Simulation summary

Within LAK on r²SCAN geometries, an H atom (neighbours Zn at 1.65 Å (which has 3 O), Zn at 1.68 Å (4 O); nearest O at 2.56 and 2.68 Å) at an O vacancy holding one H (charge +1; as H on metal; the missing O was bonded to 1 In, 1 Ga and 2 Zn; nearest metals Zn at 1.7 Å, Zn at 1.9 Å, Ga at 2.2 Å, In at 2.5 Å and Zn at 3.1 Å) in low-density a-InGaZnO4 model with ρ = 4.75 g·cm⁻³ (remark: such values missed their lab check, which had only other elements; a learned potential made the glass) is found to have a nuclear quadrupole coupling constant C_Q of ²H of 0.076 MHz and an asymmetry ηQ of the quadrupole coupling tensor of 0.29.